Simulation summary

Task: estimate the rVV10 result for monoclinic Sn4SSeTe2 in Pm.
Answer: lowest Γ-point phonon frequency excluding acoustic modes (imaginary reported as negative) 21.83 cm⁻¹